Within r²SCAN, V_Ba⁰ (3-fold site) in SnGaBa2P (P-1) (pure-element reservoirs, 30-atom supercell) is found to have a formation energy of 4.58 eV.
Within GGA-PBEsol, Pb2BeMgAs4 (I-4) is found to have a bulk modulus of 53 GPa.